Calculated properties

reaction Rh(cod)(Cp)* → Rh(Cp)* + cod* on Rh(111) precovered with 7.6 O per nm², 1.57 nm² cell, cod: 1,5-cyclooctadiene
functional: harmonic transition-state theory on optB88-vdW//rev-vdW-DF2
remark: the same calculation in rev-vdW-DF2 missed its lab check on clean surfaces' barriers; the layer has a lower arrangement that the search missed; the saddle has no imaginary mode on a rigid slab; the search may have missed a lower arrangement of the layer; DFT didn't follow the whole path; may be too fast, as any rise to the separated fragments isn't counted
log10 of the unblocked reaction probability per gas-surface encounter at 300 °C (no blocking by the layer): -8.6

Al(CH3)2* + CuI* → Al(CH3)2I* + Cu* on Al/Cu-terminated θ-CuAl2(101)
functional: r2SCAN+rVV10//rev-vdW-DF2
remark: this method puts whole depositions too far uphill; an adsorbate has partly split
reaction energy at infinite separation of the adsorbed species: 0.08 eV

cubic dysprosia, bromine substituting for oxygen
functional: r2SCAN
remark: this charge state isn't settled
shortest Br–Dy separation, defect charge 0: 2.58 Å
magnitude of the Br displacement from its lattice site for defect charge 0: 0.46 Å

Mo-site-doped 2H-MoSe2 (P63/mmc) with an atomic ratio Re/(Mo + Re) of 4.17% (6.7×10²⁰ cm⁻³), layered bulk, periodic dopants (q = 0), undoped r2SCAN+rVV10 cell, w/o SOC
functional: HSE06 on r2SCAN+rVV10 geometries
remark: not checked against measurements
height of the conduction valley at 0.25 of the K-to-H distance above the conduction band minimum in the pristine host: 0.170 eV
doping-induced change in the energy of the electron valley at 0.25 along the K→H line above the conduction band edge: -0.040 eV
undoped-host depth of the valence-band extremum at K below the valence-band edge: 0.272 eV
doping-induced change in the depth of the K valence valley below the VBM: -0.010 eV

aqueous oxidation of the Si-As bond of Si(OH)3-AsH2 (a cluster model of arsenic-doped silicon) by peracetic acid, 3 further explicit waters, etchant at 1 mol/L, a second alternative to the lowest path found, multistep oxidation
functional: PBE0-D3(BJ)/SMD//B3LYP-D4
remark: this method missed its lab check
ΔG‡(25 °C, largest rise from reactants or any earlier minimum): 80.5 kJ mol⁻¹

amorphous InGaZnO4 (cooled at 270 K/ps), O atom (bonded to 3 In and 1 Ga; 3.91 Å from the defect) at an O vacancy with one H 2.7 Å away (charge -1; as H on metal; the missing O was bonded to 1 In, 1 Ga and 1 Zn; the metals nearest to the vacant site are In at 1.3 Å, Ga at 1.6 Å, Zn at 2.7 Å, In at 3.1 Å and Ga at 3.4 Å)
functional: r2SCAN
remark: not checked against measurements; a learned potential made the glass; metals trap two of the electrons, and in HSE06 such forms are almost never as stable as charge +1; without the cell's charged background, about 0.2 eV higher per unit of positive charge; with the core hole its sign may differ
initial-state chemical shift of the O 1s binding energy from its mean in the defect-free film: 0.01 eV
change in the atom's initial-state O 1s binding energy on introducing the defect: 0.11 eV

β-silicon nitride, arsenic substituting for silicon, q = -3, As relaxed into a vacancy–As_i-like complex, phonon–electron scattering omitted, n_def = 1 × 10^20 cm^-3
functional: PBEsol (partly with r2SCAN force constants) + T-matrix and Boltzmann transport
remark: the same calculation in r2SCAN missed its lab check on dopants that give free carriers; the defect's scattering is probably a little low; this method makes the pure crystal's conductivity far too high
κL (⊥ c, 300 K): 40.6 W m⁻¹ K⁻¹
κph(300 K) along c: 64.5 W m⁻¹ K⁻¹

bond cleavage in SiI3OH* yielding SiI3* and OH* on a hexagonal MoSi2(10-11) surface terminated by Si atoms
functional: harmonic transition-state theory on optB88-vdW//rev-vdW-DF2
remark: the same calculation in rev-vdW-DF2 missed its lab check on barriers; the surface itself rearranges; an adsorbate has partly split
log10(k_rev/s⁻¹) at 300 °C, per site at unit coverages: -2.9

yttria [Ia-3, #206], bixbyite-type, [100] tensile loading, all other stress components relaxed
functional: r2SCAN
softest optical mode frequency at Γ, 12.5% tensile strain, imaginary values negative: 2.80 THz
softest optical mode frequency at Γ, 17.5% tensile strain, imaginary values negative: 1.61 THz

α-cristobalite SiO2(101) with 4.9 single silanols per nm², band of the O-H stretch of OH bonded to Si (one mode per cell) at the reacting site after the step Hf-O-H* + ZrCl4 → Hf-O-ZrCl3* + HCl (earlier: HfCl4 binds at O-H and loses Cl as HCl, then H2O replaces the grafted group's Cl with OH, releasing HCl (three times)), 1.6 nm² cell
functional: rev-vdW-DF2
remark: the product may have lower forms
mean length of the bonds involved in the stretch: 0.974 Å

non-crystalline TeO2, reaction Te-O + NH3 → Te-NH2 + H-O of one molecule with one Te-O bond, product of attack on Te with 4 O ligands, at one bond of length 1.95 Å selected for a low TS, leaving O attached to 2 Te at 134° relative to the bond
functional: r2SCAN+rVV10
remark: a learned potential made the glass; other bonds change too
net atomic charge on the attacked Te (Bader): 2.26 e
partial charge (Bader) on the leaving O: -1.24 e
atoms-in-molecules (AIM) net charge of the molecule's nitrogen: -1.27 e
partial charge (Bader) on the transferred H: 0.64 e

monoclinic hafnia, tantalum interstitial, charge-state-specific ground-state geometry
functional: DD-r2SCAN
remark: not checked against measurements
algebraically smallest eigenvalue of Pij, the elastic dipole tensor, in the +1 charge state with EF at the valence-band edge (positive if the crystal expands): 9.1 eV
intermediate principal value of the elastic dipole tensor (positive = expansive) for charge state +1, Fermi level at the VBM: 21.1 eV
maximum principal elastic dipole, charge +1, EF − E_VBM = 0 (positive for expansion): 24.2 eV

α-titanium, substitutional rhodium atom
functional: PBEsol
remark: this method missed its lab check
P_min, lowest principal value of the elastic dipole tensor Pij (P > 0 for expansion): -4.8 eV
second-largest principal component of the elastic dipole tensor (positive if the defect expands the lattice): -3.6 eV
maximum eigenvalue of the elastic dipole tensor Pij (positive = expansive): -3.6 eV

Al3Zr [I4/mmm], free-standing 0.71 nm thick (110) film, D023 structure, 5 atomic layers, both faces Al-terminated, 300 K, current along [1-1-1]
functional: RPBE on rescaled r2SCAN geometries
remark: not checked against measurements
Sharvin conductance per width GSh/W at a Fermi-level offset of -0.2 eV: 4.82 G₀/nm
Sharvin conductance per width GSh/W at a Fermi-level offset of -0.1 eV: 4.79 G₀/nm
Sharvin conductance per width GSh/W at a Fermi-level offset of +0.1 eV: 3.74 G₀/nm
Sharvin conductance per width GSh/W at a Fermi-level offset of +0.2 eV: 3.03 G₀/nm

clean surface of Al2O3 in the amorphous phase, C atom (bonded to 3 H and O) of intact adsorbed MeOH, coverage = 0.90/nm2
functional: PBEsol ΔSCF on r2SCAN+rVV10 geometries
remark: one small patch, and a learned potential made the glass; at best metastable, as a reacted form is lower
EB(C 1s) (adsorbate-free surface E_vac = 0, calibrated to one experimental line): 293.42 eV

SiCl4 adsorbed on Si-terminated tetragonal WSi2(112) precovered with 14.5 Si per nm², 1.24 nm² cell
functional: RPBE//rev-vdW-DF2
remark: the same calculation in rev-vdW-DF2 missed its lab check on clean surfaces; an adsorbed state may be short-lived; the search may have missed a lower arrangement of the layer
E_ads (negative if bound): 0.24 eV
weakening of adsorption relative to the clean surface (positive if weaker): 0.02 eV

amorphous In-Zn-O with In:Zn = 5:1, In atom (bonded to 6 O; 3.64 Å from the defect) (the lower in coupling of 2 such) at an O vacancy (charge 0; the missing O was bonded to 3 In; nearest metals In at 1.6 Å, In at 1.9 Å, In at 2.1 Å, In at 3.6 Å and In at 3.6 Å)
functional: LAK on r2SCAN geometries
remark: such values missed their lab check, which had only other elements; a learned potential made the glass
¹¹⁵In quadrupole coupling C_Q (eQV_zz/h): 124 MHz

an N vacancy with added 2 F near the interface of Si2N2O on Si(001), 0.2 Å into the Si from interface 1
functional: HSE06
remark: one site in one model; not checked against measurements
binding energy (positive if bound) relative to 2 separate atoms of interstitial F 3.3 Å into the amorphous Si2N2O (Fermi level at the CBM of Si): 3.04 eV

gaseous V(SMe)4, name: tetrakis(methanethiolato)vanadium
functional: ωB97M-V//ωB97X-D3(BJ)
E(cation//cation) − E(cation//neutral): -0.46 eV
energy change on structural relaxation of the anion after vertical electron attachment: -0.54 eV

Si(OH)2-Si bond along an edge of a ten-atom silicon cage with H caps, as on Si(100), under aqueous H2O2/F⁻ oxidation, +3 explicit H2O, [preassociated etchant] = 1 M, stepwise oxidation
functional: ωB97M-V/C-PCM//B3LYP-D4
remark: this method missed its lab check; the change with temperature is unreliable
base-10 logarithm of the per-bond Eyring rate in s⁻¹ at 80 °C and a pre-associated etchant concentration of 1 mol L⁻¹: 2.8

surface reaction NbF5(a) → NbF4(a) + F(a) on the Si termination of NbSi2(10-12) in the presence of 13.7 preadsorbed Si atoms per nm², lateral cell area: 1.53 nm²
functional: harmonic transition-state theory on optB88-vdW//rev-vdW-DF2
remark: the same calculation in rev-vdW-DF2 missed its lab check on clean surfaces' barriers; a ligand has nearly left the adsorbed molecule; the layer has a lower arrangement that the search missed; may be too fast, as any rise to the separated fragments isn't counted
base-10 logarithm of the forward reaction rate constant in s⁻¹ at 200 °C: 12.2
base-10 logarithm of the forward reaction rate constant in s⁻¹ at 300 °C: 12.2
base-10 logarithm of the forward reaction rate constant in s⁻¹ at 400 °C: 12.3

lone Co adatom at a square-microfaceted A step on Re(0001)
functional: transition-state theory on PBEsol with r2SCAN+rVV10's prefactor
remark: the same calculation in r2SCAN+rVV10 missed its lab check on barriers; functionals disagree on its spin; the prefactor is assumed, and may be tenfold off
per-path rate constant for interlayer exchange down the step at 25 °C: 0.34 s⁻¹
per-path rate constant for interlayer exchange down the step at 100 °C: 140 s⁻¹
per-path rate constant for interlayer exchange down the step at 250 °C: 130000 s⁻¹
per-path rate constant for interlayer exchange down the step at 400 °C: 5.6e+06 s⁻¹

amorphous Ga-Zn-O with Ga:Zn = 2:1, H atom (neighbours Ga at 1.67 Å (which has 4 O), Zn at 1.86 Å (4 O); nearest O at 2.43 and 2.50 Å) at an O vacancy holding one H (charge 0; as H on metal; the missing O was bonded to 2 Ga and 2 Zn; nearest metals Ga at 1.8 Å, Ga at 2.0 Å, Zn at 2.1 Å, Zn at 2.7 Å and Zn at 2.8 Å)
functional: LAK on r2SCAN geometries
remark: a learned potential made the glass; this form is never the stable one in HSE06
s-projected atomic spin population (PAW sphere): 0.040 electrons

4H-SiC [P63mc], Si on C's site next to vanadium (V, which isn't a vacancy) on Si's site, 4H polytype, charge -1, spin 1, on the quasi-cubic site of C and the quasi-cubic site of Si, about C3v symmetry, nucleus: Si with 4 C at 1.89 to 1.91 Å, 4.33 Å from the atom with the most spin
functional: HSE06
spin-up minus spin-down electron count in the atom's Voronoi cell: 0.003 electrons
spin-up minus spin-down p occupation in the atom's PAW sphere: -0.002 electrons
d contribution to the site's PAW-sphere spin magnetisation: 0.002 electrons

wurtzite AlN [P63mc], Ge on Al's site next to Mg on Al's site, charge -1, spin 1/2, about C1 symmetry, nucleus: N with 3 Al at 1.87 to 1.89 Å and 1 Ge at 2.00 Å, 2.0 Å from the atom with the most spin
functional: HSE06
remark: this charge is never the stable one
a_iso(¹⁴N): 70.6 MHz
axial part b of the ¹⁴N hyperfine interaction (A∥ = a_iso + 2b): 5.30 MHz
e²Qq/h (¹⁴N): 1.43 MHz
η: 0.33
spin-up minus spin-down electron count in the atom's Voronoi cell: 0.127 electrons
s-projected spin magnetization within the atom's PAW sphere: 0.023 electrons

interstitial H in amorphous In-Ge-O with an In/Ge atomic ratio of 5/1, in charge state -1, bonded as H–O(In)2 with O–In distances 2.10, 2.18 Å, next O 1.53 Å from H
functional: r2SCAN
remark: a learned potential made the glass; this method's wavenumbers just missed their lab check
calculated harmonic O-H stretch frequency: 2878 cm⁻¹
O–H bond distance: 1.003 Å
Bader atomic charge of H: 0.61 e

wurtzite-structure SrO with 4 of its Sr atoms replaced by Be, 16 formula units per cell, quasi-random site occupation (one cell), zero-stress geometry
functional: HSE06 on r2SCAN+rVV10 geometries
remark: not checked against measurements; the wurtzite cell is probably only metastable; the wurtzite cell's phonons weren't tested
energy relative to rock salt: 52.5 meV per formula unit

antimony(III) telluride, recoil event initiated on the antimony sublattice, tetradymite structure, recoiling atom with 6 Te bonds, 140-atom supercell, 0 K, at the r2SCAN+rVV10 lattice, PKA moving along [-0.38 -0.62 1 0.15], 31° from the nearest bond, trajectory line 1.5 Å from the Te atom 2.6 Å ahead, single trajectory, PKA energy 7.57 eV
functional: r2SCAN molecular dynamics
recoil atom kinetic energy after 8.04 fs: 7.38 eV
recoil atom kinetic energy after 11.33 fs: 7.17 eV
recoil atom kinetic energy after 18.08 fs: 6.45 eV
recoil atom kinetic energy after 25.28 fs: 5.21 eV
recoil atom kinetic energy after 38.17 fs: 2.82 eV
recoil atom kinetic energy after 55.1 fs: 1.53 eV

titanium silicocarbide [P63/mmc, #194], vacancy-mediated chromium diffusion, substitutional on the Si site, paired with V_Si
functional: optB86b-vdW on r2SCAN geometries
remark: not checked against measurements; activation energies built on it missed their lab check
activation energy for migration within the (001) plane: 0.77 eV
energy of the highest solute–vacancy exchange transition state above the lowest-energy solute–vacancy pair: 0.64 eV

O_i point defect near the interface of a-HfO2 on a-Al2O3, 1.5 Å from interface 1 in a-Al2O3, bonded to 2 O for q = +2 and to 2 Al + 1 Hf for q = -2
functional: r2SCAN
remark: one site in one model; not converged with the cell's size; the same calculation in HSE06 missed its lab check
defect level (0/-2) above EV of a-HfO2: 1.15 eV

otherwise hydrogen-terminated Si(110) surface, band of the Si-H stretch of SiH3 bonded to Si (the lower in wavenumber of 2 such; 2 modes per cell) at the reacting site after the step SiH3CH3(g) → SiH3* + CH3* (at two bonded surface atoms (bare Si and bare Si)), A_cell = 1.3 nm²
functional: r2SCAN+rVV10
remark: the product may have lower forms
lowest harmonic frequency in the band: 2187 cm⁻¹
upper end of the band's harmonic frequency range: 2203 cm⁻¹
harmonic frequency (E ⊥ surface): 2188 cm⁻¹
harmonic vibrational frequency (E ∥ surface): 2201 cm⁻¹

reaction Ni(iPr-amd)2* → Ni(iPr-amd)* + iPr-amd* on Al/Ni-terminated NiAl(110) precovered with 2.4 CH3 per nm², 1.64 nm² cell, iPr-amd: N,N'-diisopropylacetamidinate
functional: harmonic transition-state theory on RPBE//rev-vdW-DF2
remark: only an estimate, as no saddle converged; may be too fast, as any rise to the separated fragments isn't counted; the reactant is unbound in this method, so this means little
base-10 logarithm of the forward reaction rate constant in s⁻¹ at 200 °C: 5.6
base-10 logarithm of the forward reaction rate constant in s⁻¹ at 300 °C: 6.9
base-10 logarithm of the forward reaction rate constant in s⁻¹ at 400 °C: 7.8